Calculated properties

DFT-LDA predicts that SnCdAs2 (space group Ama2, orthorhombic) (remark: doubtful: it includes the strain energy of another functional's geometry) has an energy relative to the I-42d order of 34.73 meV/atom.